We ran r2SCAN+rVV10 on a single Sn adatom at a B step (with a triangular microfacet) of Cu(111) (remark: this method missed its lab check on metal adatoms) and found that its adsorption energy at the step's foot, from the free atom (negative if bound) is -4.403 eV.
When an isolated Pt adatom at the A step of stepped Os(0001) (square microfacet) is calculated with DFT-PBEsol (remark: the same calculation in r2SCAN+rVV10 missed its lab check on metal adatoms), the adsorption energy at the step's foot, from the free atom (negative if bound) is -7.342 eV.
We ran r2SCAN+rVV10 on an isolated W adatom at the A step of stepped Mg(0001) (square microfacet) (remark: this method missed its lab check on metal adatoms; the adatom is metastable, as it's lower once it enters or rearranges the surface) and found that its adsorption energy at the step's foot, from the free atom (negative if bound) is -3.471 eV.
We ran RPBE on an isolated Fe adatom at the A step of stepped Ru(0001) (square microfacet) (remark: the same calculation in r2SCAN+rVV10 missed its lab check on metal adatoms) and found that its adsorption energy at the step's foot, from the free atom (negative if bound) is -4.445 eV.
We ran r2SCAN+rVV10 on a single Ag atom adsorbed at the B step edge (triangular microfacet) of Rh(111) (remark: this method missed its lab check on metal adatoms; the slab's magnetism may be an artefact) and found that its adsorption energy at the step's foot, from the free atom (negative if bound) is -3.409 eV.
When a single Co adatom at a close-packed step of Nb(110) is calculated with DFT-PBEsol (remark: the same calculation in r2SCAN+rVV10 missed its lab check on metal adatoms; functionals disagree on its spin), the adsorption energy at the step's foot, from the free atom (negative if bound) is -5.707 eV.
We ran RPBE on a W monomer at a close-packed step on Ir(100) (remark: the same calculation in r2SCAN+rVV10 missed its lab check on metal adatoms; the adatom is metastable, as it's lower once it enters or rearranges the surface) and found that its adsorption energy at the step's foot, from the free atom (negative if bound) is -7.643 eV.
When a single Co adatom at an A step (with a square microfacet) of Zn(0001) is calculated with r2SCAN+rVV10 (remark: this method missed its lab check on metal adatoms; the adatom is metastable, as it's lower once it enters or rearranges the surface), the adsorption energy at the step's foot, from the free atom (negative if bound) is -3.608 eV.
When an isolated Pd adatom at the A step of stepped Ti(0001) (square microfacet) is calculated with RPBE (remark: the same calculation in r2SCAN+rVV10 missed its lab check on metal adatoms), the adsorption energy at the step's foot, from the free atom (negative if bound) is -4.631 eV.